Calculated properties

| formula | space group | case | theory | result |
|---|---|---|---|---|
| ordered Mg₀.₇₅Hg₀.₂₅Te₀.₂₅Se₀.₇₅ | R3m | - | DFT (r2SCAN) | elastic-constant Debye temperature T_D 202.1 K |
| Pb₂SnS₃ (001) | Pmmn | d_slab = 11.8 Å | DFT-PBEsol | VBM depth below vacuum 4.26 eV |
| HfSnGe2O8 | Imm2 | (100) surface, 9.8 Å film | DFT (LDA) | theoretical E_g 1.13 eV |
| Mn₂CoNi₅ | P4/mmm | Fe incorporated on the Mn sublattice (FeMn) (next to 12 Ni), on 1 of 8 sublattice sites | DFT (r2SCAN) | average DOS within approximately ±0.4 eV of the Fermi level 0.620 states/eV per atom; spin polarization P close to the Fermi level -45.19 %; net spin magnetization integrated over the cell 49.55 Bohr magnetons; largest local magnetic moment (spin contribution) 3.659 Bohr magnetons |